compound, case, functional, remark, "z_max(molecules) − z_max(uncoated surface), excluding H atoms [Å]"
clean platinum (111) surface, "ordered monolayer of the phosphonic acid C8H19O3P (R-PO(OH)2 → RPO3* + H2, R = octyl), 3.75 molecules per nm², 1 per cell", rev-vdW-DF2, this kind of calculation missed its lab check, 10.0
"bare tetragonal SrTiO3(001), SrO-ended", "ordered monolayer of the thiol C12H26S (R-SH → RS* + H*, R = dodecyl, H* on a surface anion), 3.3 molecules per nm², 1 per cell", rev-vdW-DF2, this kind of calculation missed its lab check, 11.3
bare AlN(10-10) surface, "ordered monolayer of the phosphonic acid C12H24F3O3P (R-PO(OH)2 → RPO3H* + H*, R = 12,12,12-trifluorododecyl, H* on a surface anion), 2.59 molecules per nm², 2 per cell", rev-vdW-DF2, "this kind of calculation missed its lab check; protons moved, so the layer isn't quite the equation's product", 11.3
clean iridium (111) surface, "ordered monolayer of the amine C4H11N (R-NH2 → RNH2*, R = butyl), 5.24 molecules per nm², 1 per cell", rev-vdW-DF2, this kind of calculation missed its lab check, 7.0